{"compound": "surface-hydroxylated m-HfO2(-111) (2.3 OH_t and 2.3 OH_br per nm²)", "system": "surface Hf atom (bonded to 6 O, and to O of the adsorbate; 1.8 Å below the adsorbate-free surface's top heavy atom) beside the adsorbed product of the step O-SiH2(NEt2)* + H2O → O-SiH2(OH)* + HNEt2 (earlier: SiH2(NEt2)2 binds at O-H and loses NEt2 as HNEt2), adsorbed at an areal density of 0.76/nm²", "method": "r2SCAN ΔSCF on r2SCAN+rVV10 geometries", "remark": "its lab check passed, but had no case like this; its calibration, in a metal, may not carry over; the product may have lower forms; less sure for a transition metal in a compound", "binding energy Eb of the hafnium 4f7/2 level with respect to the vacuum level of the surface without adsorbates (calibrated to one measured line) [eV]": 21.48}